Computed values

When rhombohedral Mg3Ru4Th (No. 166) is calculated with r²SCAN, the v_F is 2.48 10⁵ m/s.
When tetragonal Ge5SbTe4 (No. 139) is calculated with r²SCAN+rVV10, the cell volume per atom is 26 Å^3/atom.